First-principles data

Within DD-PBE0 on HSE06 geometries, an aluminum substitutional next to a sulfur substitutional (Al_{Ge}–S_{Ge}) in Ge (at the measured lattice, charge 0, spin 1/2, about C3v symmetry, nucleus: Ge with 3 Ge at 2.45 to 2.46 Å and 1 S at 2.51 Å, with the most spin, mean of 3 alike) (remark: the cell is far too small for this state; sensitive to the k-mesh) is found to have a net spin on the atom (in its Voronoi cell) of 0.100 electrons.